1. strontium zirconium oxide (SrZrO₃) (No. 62), uniaxially strained by +0.75% along [010]: PBEsol longest Zr bond length in the first coordination shell 2.104 angstrom, avg. transverse strain εT -0.190 %